{"compound": "MgCdZnO3", "space_group": "P-3m1, no. 164", "method": "DFT (PBE)", "remark": "doubtful", "static εr": 20.9}
{"compound": "Sr3CaAs2H2", "space_group": "Fmmm, no. 69", "method": "MACE-MPA-0 (machine-learned potential)", "ΔHf [eV/atom]": -0.86}
{"compound": "Mg3Si2GeP6", "space_group": "P31m, no. 157", "method": "DFT (r2SCAN)", "ΔHf [eV/atom]": -0.29}
{"compound": "Ta4As3P", "space_group": "C2", "system": "Sb substituting for As (site 2 of 2), 1 in 12", "method": "PBE0+D3(BJ)", "remark": "doubtful", "calculated HOMO-LUMO gap [eV]": 0.822}
{"compound": "Ti3MoSi2C6", "space_group": "C2, no. 5", "system": "(100) face, 9.7 Å film", "method": "DFT (r2SCAN)", "electronic DOS in a window of about ±0.2 eV centered on the Fermi energy [states/eV per atom]": 0.227}
{"compound": "W3ZrGeSi4", "space_group": "Cm, no. 8", "method": "DFT (PBEsol)", "ΔHf [eV/atom]": -0.18}
{"compound": "TiMoSi2", "space_group": "Pmn21, no. 31", "system": "(100) face, 7.9 Å film", "method": "DFT (r2SCAN)", "γ_surf [J m⁻²]": 2.02}
{"compound": "TaVN2", "space_group": "P-6, no. 174", "method": "LAK", "remark": "doubtful: it includes the strain energy of another functional's geometry", "ΔHf [eV/atom]": -1.20}